Q: What does DFT (LDA) give for a (100) film of Pd8Ag (about 8 Å thick ({110} on the underlying cubic axes), with Co for the outermost Pd)?
A: The near-Fermi-level density of states (DOS, window half-width ≈ 0.2 eV) is 1.332 states/eV per atom, the near-E_F spin polarization is -78.11 % and the highest spin moment of any atom is 2.076 Bohr magnetons.

Task: estimate the DFT (LDA) result for a neutral Zr_Ga center in cubic GaRhFeZr (F-43m) (32-atom simulation cell).
Answer: near-Fermi-level density of states (DOS, window half-width ≈ 0.4 eV) 0.483 states/eV per atom

Task: estimate the PET-OMat-S (machine-learned potential) result for a Mn_W center (next to 6 Mo and 2 W) in monoclinic Mo7W5 (C2/m) (1 out of 15).
Answer: substitution energy E_sub 0.58 eV

Task: estimate the r2SCAN-L result for tetragonal PbTe3 (P4/nmm).
Answer: near-Fermi-level density of states (DOS, window half-width ≈ 0.4 eV) 0.515 states/eV per atom

Q: What does rev-vdW-DF2 give for a sheet of monoclinic ordered MoSe0.5S1.5 (Pm) (2-layer stack) (remark: doubtful)?
A: The ionization energy is 5.89 eV.

Q: What does DFT-HSE06 give for the tetragonal Ni3Pt2 (110) surface (I4/mmm) (7.6 Å thin film) (remark: doubtful: the cells may be in different spin or electronic states, so their differences needn't come from the stated change)?
A: The work function is 4.77 eV.

Q: What does DFT-HSE06 give for cubic Al3Rh8Mg4Si (Pm-3m)?
A: The calculated band-gap energy is 0.00 eV.

Task: estimate the TM result for rhombohedral Au2PtIrBa6 (R3) (remark: doubtful: it includes the strain energy of another functional's geometry).
Answer: heat of formation -0.28 eV per atom

Q: What does SevenNet-l3i5 (machine-learned potential) give for a neutral Se vacancy (site 2 of 2) in Pb3SSe2 (P21/m) (24-atom cell, from the pure elements)?
A: The formation energy is 1.95 eV.

Q: What does SevenNet-0 (machine-learned potential) give for orthorhombic ordered ZrIrSi0.5Ge0.5 (Pmn21)?
A: The bulk modulus K is 174 GPa.

Task: estimate the DFT-r2SCAN result for a sheet of tetragonal VSiTe (P4/nmm) (2-layer stack).
Answer: work function 4.55 eV

Task: estimate the DFT-HSE06 result for a neutral Ru vacancy (8-fold site) in Nb2Ru3Al (P4/mmm) (24-atom cell, from the pure elements) (remark: doubtful: it includes the strain energy of another functional's geometry).
Answer: formation energy 1.50 eV